Zr3B2N2 in P-6m2, (20-21) face
functional: DFT-r2SCAN
surface energy γ: 2.52 J m-2

La4As3 in I4/mmm
functional: a learned potential, on a structure that the potential relaxed and DFT didn't
equilibrium volume V0 from ML force field relaxation only (no DFT relaxation): 28.83 Å^3/atom
energy of formation ΔEf from a machine-learned interatomic potential at the geometry optimized with that potential rather than DFT: -1.474 eV per atom
ΔE_MLIP vs. competing phases (MLIP-relaxed, not DFT-relaxed): 34 meV atom⁻¹

Ag4ZnP12 in P21, temperature: 300
functional: DFT-HSE06
phonon thermal conductivity along c at 300 K from Boltzmann transport calculations with the HSE06 hybrid functional: 1.45 W m⁻¹ K⁻¹

As2Te2Se in R-3m
functional: HSE06+D3
volume per atom: 24.7 Å^3/atom

FeIr8 in I4/mmm, (411) face
functional: DFT-r2SCAN
surface energy γ: 2.75 J m-2

Rb2LiAlF6 in Fm-3m
functional: DFT-HSE06
computed band gap: 9.95 eV

Ba6Sn2NH in Fm-3m, (110) face
functional: DFT-r2SCAN
surface energy γ: 0.59 J m-2

TiGeWO6 in Cmmm
functional: r2SCANh
computed direct band gap: 1.26 eV
computed band gap in the presence of spin-orbit coupling: 0.94 eV
crystal density: 7.20 g/cm3
formation energy with respect to competing phases: 44 meV atom⁻¹

Pb3Cu8ZnO8 in C2
functional: r2SCAN+U
bulk elastic modulus: 61 GPa

TiO(SeO3) in C2/c
functional: r2SCAN+D4
static εr: 27.5

AgCu2Sc3Se6 in C2/m, (001) surface
functional: DFT-r2SCAN
remark: may be polar
surface energy γ: 0.44 J m-2

K2PbF6 in P-3m1
functional: r2SCAN0
remark: without LO-TO splitting
highest optical phonon frequency at Γ: 557 cm-1

K2GeH2 in P-1, (011) surface
functional: DFT-r2SCAN
E_vac − EF: 2.27 eV

PdBi3 in Im-3, spin-orbit: if heavy
functional: Eliashberg theory (on r2SCAN's linear response, with PBEsol's spin-orbit correction)
Tc (isotropic Migdal–Eliashberg): 2.5 K
anisotropic Migdal–Eliashberg critical temperature Tc (r²SCAN, SOC-corrected where applicable): 2.7 K
electron-phonon coupling strength: 0.78
r2SCAN logarithmically averaged phonon energy ħω_log, with the spin-orbit coupling correction if any: 6.5 meV
γ (r2SCAN, with SOC correction if any): 12.48 mJ/(mol K²)
r2SCAN London penetration depth λL in the clean limit, including any SOC correction: 119 nm

Y3GaN2 in P63/mmc, (20-21) surface
functional: DFT-r2SCAN
surface energy γ: 1.20 J m-2

Ba4Pd6Sb17 in I-43m, (211) face
functional: DFT-r2SCAN
remark: perhaps lowered by a distortion
surface energy γ: 0.10 J m-2